{"compound": "intermetallic BaBe13", "space_group": "#127", "method": "DFT-r2SCAN", "share of the equilibrium shape on {100} [%]": 0.0}